Computed values

r2SCAN+rVV10 gives InSn2Bi in Pmmn a mean Bader basin volume (In) of 25.0 Å³, a mean Bader basin volume (Sn) of 27.8 Å³ and a mean Bader basin volume (Bi) of 31.9 Å³.

r2SCAN+U predicts that KCrUO6 in P21/c has a mean Bader basin volume (K) of 20.8 Å³, a mean Bader basin volume (Cr) of 7.1 Å³, a mean Bader basin volume (U) of 14.2 Å³ and a mean Bader basin volume (O) of 16.2 Å³.